First-principles data

intermetallic Co₅Cu₂Al₇ in P4/mmm
functional: WC
remark: doubtful: it includes the strain energy of another functional's geometry
formation energy: -0.51 eV per atom

NaLi2AgI4 in I-42m
functional: PET-MAD-S 1.6+D3(BJ) (machine-learned potential)
formation energy: -1.29 eV per atom

potassium lithium cadmium oxide KLiCd₃O₄ in Cm
functional: PBEsol
formation energy: -1.25 eV per atom

barium strontium manganese fluoride BaSrMn₂F₁₂ in R3̄m
functional: r²SCAN
formation energy: -3.36 eV per atom

ScZrP2 in R-3m
functional: HSE06
remark: doubtful: it includes the strain energy of another functional's geometry
formation energy: -1.64 eV per atom

intermetallic ScWCr₄ in F4̄3m
functional: AM05
remark: doubtful: it includes the strain energy of another functional's geometry
formation energy: 0.06 eV per atom

TaRhGe in Pnma
functional: PET-MAD-S 1.6 (machine-learned potential)
formation energy: -0.59 eV per atom

Bi₃SbS₂Te₄ in Pm
functional: r2SCAN+D3(BJ)
formation energy: -0.28 eV per atom

niobium aluminum gallium carbide Nb₆AlGaC₂ in Amm2
functional: PET-OMat-S (machine-learned potential)
formation energy: -0.49 eV per atom

yttrium silver aluminum germanide YAgAl₄Ge₂ in R3̄m
functional: r²SCAN
formation energy: -0.32 eV per atom

Rh8Sn in I4/mmm
functional: r2SCAN+D3(BJ)
formation energy: -0.08 eV per atom

Ag4Au2Cu in Immm
functional: PBEsol
formation energy: 0.00 eV per atom

titanium tin tantalum sulfide TiSn₂TaS₈ in P2/m
functional: rev-vdW-DF2
formation energy: -0.86 eV per atom

hafnium titanium niobium nitride HfTiNbN₃ in P3m1
functional: PBEsol
formation energy: -1.65 eV per atom

intermetallic Pt₅Ag₃ in Amm2
functional: PBEsol
formation energy: -0.01 eV per atom

intermetallic Sc₄Pd₂AgIn in R3̄m
functional: r²SCAN
formation energy: -0.65 eV per atom